DFT results

1. InGaZnO$_{4}$ quenched into the amorphous state at 3 K ps⁻¹, O atom (neighbours Ga at 1.92 Å (which has 3 O), In at 2.22 Å (6 O), In at 2.24 Å (5 O), In at 2.24 Å (5 O); 2.85 Å from the defect) at an O vacancy holding one H (charge 0; as H on metal; the missing O was bonded to 3 Ga; nearest metals Ga at 1.7 Å, Ga at 1.9 Å, Ga at 2.2 Å, Ga at 3.0 Å and Zn at 3.4 Å): HSE06 on r2SCAN geometries (remark: not checked against measurements; a learned potential made the glass; this form is never the stable one in HSE06) A$_{iso}$(¹⁷O) -34.8 MHz, smallest-magnitude principal value of the ¹⁷O hyperfine tensor -25.7 MHz, intermediate-magnitude ¹⁷O A-tensor principal component -26.1 MHz, principal value of A(¹⁷O) with the largest magnitude -52.4 MHz
2. non-crystalline In–Ga–Zn oxide with [In]:[Ga]:[Zn] = 1:2:1, O atom (neighbours Ga at 1.86 Å (which has 3 O), Ga at 1.99 Å (6 O), In at 2.11 Å (6 O), In at 2.57 Å (5 O); 2.87 Å from the defect) at an O vacancy with one H 2.0 Å away (charge 0; as H on metal; the missing O was bonded to 2 Ga and 1 Zn; the metals nearest to the vacant site are Ga at 1.6 Å, Zn at 2.1 Å, Ga at 2.3 Å, Ga at 3.1 Å and Zn at 3.1 Å): HSE06 on r2SCAN geometries (remark: not checked against measurements; a learned potential made the glass; this form is never the stable one in HSE06) A$_{iso}$(¹⁷O) -38.7 MHz, smallest-magnitude principal value of the ¹⁷O hyperfine tensor -27.1 MHz, intermediate-magnitude ¹⁷O A-tensor principal component -27.2 MHz, principal value of A(¹⁷O) with the largest magnitude -61.8 MHz
3. amorphous indium-gallium oxide (1:1 In:Ga), O atom (neighbours Ga at 1.83 Å (which has 3 O), In at 2.10 Å (6 O), In at 2.45 Å (6 O); 2.99 Å from the defect) at an O vacancy (charge +1; the missing O was bonded to 1 In and 2 Ga; nearest metals Ga at 1.6 Å, In at 2.1 Å, Ga at 2.8 Å, In at 3.4 Å and Ga at 3.5 Å): HSE06 on r2SCAN geometries (remark: not checked against measurements; a learned potential made the glass) A$_{iso}$(¹⁷O) -30.2 MHz, smallest-magnitude principal value of the ¹⁷O hyperfine tensor -14.2 MHz, intermediate-magnitude ¹⁷O A-tensor principal component -15.1 MHz, principal value of A(¹⁷O) with the largest magnitude -61.4 MHz
4. non-crystalline In–Ga–Zn oxide with [In]:[Ga]:[Zn] = 1:4:1, O atom (neighbours Ga at 1.91 Å (which has 5 O), Ga at 1.98 Å (4 O), Ga at 1.99 Å (6 O), Zn at 2.31 Å (5 O); 2.92 Å from the defect) at an O vacancy holding one H (charge 0; as H on metal; the missing O was bonded to 2 Ga; nearest metals Ga at 1.7 Å, Ga at 2.1 Å, Ga at 2.7 Å, Zn at 2.8 Å and Zn at 3.1 Å): r²SCAN (remark: not checked against measurements; a learned potential made the glass; it may ionize in a larger cell; this form is never the stable one in HSE06) A$_{iso}$(¹⁷O) -50.4 MHz, smallest-magnitude principal value of the ¹⁷O hyperfine tensor -40.1 MHz, intermediate-magnitude ¹⁷O A-tensor principal component -40.1 MHz, principal value of A(¹⁷O) with the largest magnitude -70.9 MHz
5. amorphous In$_{2}$O$_{3}$, O atom (neighbours In at 2.10 Å (which has 4 O), In at 2.14 Å (6 O), In at 2.17 Å (5 O), In at 2.52 Å (6 O); 2.51 Å from the defect) at an O vacancy with one H 3.3 Å away (charge 0; as H on metal; the missing O was bonded to 3 In; the metals nearest to the vacant site are In at 1.6 Å, In at 2.1 Å, In at 2.4 Å, In at 3.1 Å and In at 3.8 Å): HSE06 on r2SCAN geometries (remark: not checked against measurements; a learned potential made the glass; this form is never the stable one in HSE06) A$_{iso}$(¹⁷O) -67.1 MHz, smallest-magnitude principal value of the ¹⁷O hyperfine tensor -56.1 MHz, intermediate-magnitude ¹⁷O A-tensor principal component -56.1 MHz, principal value of A(¹⁷O) with the largest magnitude -89.0 MHz
6. amorphous indium-zinc oxide (1:3 In:Zn), O atom (neighbours Zn at 1.91 Å (which has 4 O), Zn at 1.96 Å (4 O), In at 2.07 Å (4 O); 4.51 Å from the defect) at an O vacancy holding one H (charge 0; as H on metal; the missing O was bonded to 2 In and 2 Zn; nearest metals In at 2.0 Å, Zn at 2.1 Å, Zn at 2.3 Å, In at 2.6 Å and Zn at 2.7 Å): HSE06 on r2SCAN geometries (remark: not checked against measurements; a learned potential made the glass; it may ionize in a larger cell; this form is never the stable one in HSE06) A$_{iso}$(¹⁷O) -55.2 MHz, smallest-magnitude principal value of the ¹⁷O hyperfine tensor -43.0 MHz, intermediate-magnitude ¹⁷O A-tensor principal component -43.1 MHz, principal value of A(¹⁷O) with the largest magnitude -79.4 MHz
7. amorphous gallium-zinc oxide (1:1 Ga:Zn), O atom (neighbours Ga at 1.93 Å (which has 4 O), Zn at 1.99 Å (4 O), Ga at 2.06 Å (3 O), Ga at 2.19 Å (5 O); 3.43 Å from the defect) at an O vacancy holding one H (charge 0; as H on metal; the missing O was bonded to 2 Ga and 1 Zn; nearest metals Ga at 1.8 Å, Ga at 1.8 Å, Ga at 3.5 Å, Zn at 3.6 Å and Zn at 3.6 Å): HSE06 on r2SCAN geometries (remark: not checked against measurements; a learned potential made the glass; this form is never the stable one in HSE06) A$_{iso}$(¹⁷O) -113 MHz, smallest-magnitude principal value of the ¹⁷O hyperfine tensor -98.0 MHz, intermediate-magnitude ¹⁷O A-tensor principal component -99.0 MHz, principal value of A(¹⁷O) with the largest magnitude -143 MHz
8. amorphous Ga2O3, O atom (neighbours Ga at 1.85 Å (which has 2 O), Ga at 1.90 Å (5 O), Ga at 1.95 Å (6 O); 2.85 Å from the defect) at an O vacancy holding one H (charge 0; as H on metal; the missing O was bonded to 3 Ga; nearest metals Ga at 1.9 Å, Ga at 2.2 Å, Ga at 2.3 Å, Ga at 3.0 Å and Ga at 3.5 Å): LAK on r2SCAN geometries (remark: not checked against measurements; a learned potential made the glass; this form is never the stable one in HSE06) A$_{iso}$(¹⁷O) -95.0 MHz, smallest-magnitude principal value of the ¹⁷O hyperfine tensor -81.0 MHz, intermediate-magnitude ¹⁷O A-tensor principal component -81.0 MHz, principal value of A(¹⁷O) with the largest magnitude -123 MHz